Computed values

| Crystal | Space group | Case | Theory | Remark | Result |
|---|---|---|---|---|---|
| orthorhombic Ca-Ga compound CaGa | Cmcm, orthorhombic | at the r2SCAN equilibrium geometry, lattice constants ordered a < c < b | r2SCAN with spin–orbit coupling | the lattice has imaginary phonons at 295 K in one or more functionals | ρλ along the a axis at constant λ 9.49 ×10⁻¹⁶ Ω m²; resistivity–mean free path product for transport along b, constant-λ approximation 37.3 ×10⁻¹⁶ Ω m²; ρ₀λ product along c (constant mean free path approximation) 32.0 ×10⁻¹⁶ Ω m²; resistivity-mean free path product ρλ in the constant-λ approximation (from the orientationally averaged conductivity) 18.4 ×10⁻¹⁶ Ω m² |
| AuCd-type MoIr | - | r²SCAN geometry, b < a < c setting | r2SCAN | - | ρλ along the a axis at constant λ 6.41 ×10⁻¹⁶ Ω m²; resistivity–mean free path product for transport along b, constant-λ approximation 6.12 ×10⁻¹⁶ Ω m²; ρ₀λ product along c (constant mean free path approximation) 8.36 ×10⁻¹⁶ Ω m²; resistivity-mean free path product ρλ in the constant-λ approximation (from the orientationally averaged conductivity) 6.84 ×10⁻¹⁶ Ω m² |
| cubic Hg-Tl compound HgTl | Pm-3m, cubic | r²SCAN geometry | PBEsol | - | ρ₀λ product (constant mean free path approximation) 8.99 ×10⁻¹⁶ Ω m² |
| Cr3Si-type Zr3Hg | - | r²SCAN geometry | r2SCAN with spin–orbit coupling | - | ρ₀λ product (constant mean free path approximation) 16.7 ×10⁻¹⁶ Ω m² |
| rhombohedral Zr3Al4C6 (zirconium aluminum carbide) | R-3m, rhombohedral | r²SCAN geometry | r2SCAN | - | ρλ along the a axis at constant λ 26.5 ×10⁻¹⁶ Ω m²; ρ₀λ product along c (constant mean free path approximation) 238 ×10⁻¹⁶ Ω m²; resistivity-mean free path product ρλ in the constant-λ approximation (from the orientationally averaged conductivity) 37.7 ×10⁻¹⁶ Ω m² |
| orthorhombic Y5Ge4 (yttrium germanide) | Cmce, orthorhombic | r²SCAN geometry, b < c < a setting | LAK | - | ρλ along the a axis at constant λ 321 ×10⁻¹⁶ Ω m²; resistivity–mean free path product for transport along b, constant-λ approximation 24.9 ×10⁻¹⁶ Ω m²; ρ₀λ product along c (constant mean free path approximation) 23.9 ×10⁻¹⁶ Ω m²; resistivity-mean free path product ρλ in the constant-λ approximation (from the orientationally averaged conductivity) 35.3 ×10⁻¹⁶ Ω m² |
| orthorhombic ScIrGe (scandium iridium germanide) | Pnma, orthorhombic | r²SCAN geometry, b < a < c setting | HSE06 | its Fermi surface is small, so slight doping could change this greatly | ρλ along the a axis at constant λ 205 ×10⁻¹⁶ Ω m²; resistivity–mean free path product for transport along b, constant-λ approximation 143 ×10⁻¹⁶ Ω m²; ρ₀λ product along c (constant mean free path approximation) 147 ×10⁻¹⁶ Ω m²; resistivity-mean free path product ρλ in the constant-λ approximation (from the orientationally averaged conductivity) 161 ×10⁻¹⁶ Ω m² |
| hexagonal Zr-Sn compound Zr5Sn4 | P63/mcm, hexagonal | r²SCAN geometry | r2SCAN | - | ρλ along the a axis at constant λ 32.9 ×10⁻¹⁶ Ω m²; ρ₀λ product along c (constant mean free path approximation) 15.1 ×10⁻¹⁶ Ω m²; resistivity-mean free path product ρλ in the constant-λ approximation (from the orientationally averaged conductivity) 23.6 ×10⁻¹⁶ Ω m² |
| tetragonal LaRuGe3 (lanthanum ruthenium germanide) | I4mm, tetragonal | r²SCAN geometry | HSE06 | - | ρλ along the a axis at constant λ 24.2 ×10⁻¹⁶ Ω m²; ρ₀λ product along c (constant mean free path approximation) 13.3 ×10⁻¹⁶ Ω m²; resistivity-mean free path product ρλ in the constant-λ approximation (from the orientationally averaged conductivity) 19.0 ×10⁻¹⁶ Ω m² |
| tetragonal Ba3Rh4Ge16 (barium rhodium germanide) | I4/mmm, tetragonal | r²SCAN geometry | r2SCAN with spin–orbit coupling | - | ρλ along the a axis at constant λ 19.9 ×10⁻¹⁶ Ω m²; ρ₀λ product along c (constant mean free path approximation) 36.6 ×10⁻¹⁶ Ω m²; resistivity-mean free path product ρλ in the constant-λ approximation (from the orientationally averaged conductivity) 23.5 ×10⁻¹⁶ Ω m² |
| D019 Al3Y | P63/mmc, hexagonal | r²SCAN geometry | HSE06 | - | ρλ along the a axis at constant λ 26.3 ×10⁻¹⁶ Ω m²; ρ₀λ product along c (constant mean free path approximation) 10.8 ×10⁻¹⁶ Ω m²; resistivity-mean free path product ρλ in the constant-λ approximation (from the orientationally averaged conductivity) 17.8 ×10⁻¹⁶ Ω m² |
| orthorhombic CaNiGe2 (calcium nickel germanide) | Cmcm, orthorhombic | r2SCAN-relaxed structure, c < a < b | LAK | - | ρλ along the a axis at constant λ 14.1 ×10⁻¹⁶ Ω m²; resistivity–mean free path product for transport along b, constant-λ approximation 18.8 ×10⁻¹⁶ Ω m²; ρ₀λ product along c (constant mean free path approximation) 10.9 ×10⁻¹⁶ Ω m²; resistivity-mean free path product ρλ in the constant-λ approximation (from the orientationally averaged conductivity) 13.9 ×10⁻¹⁶ Ω m² |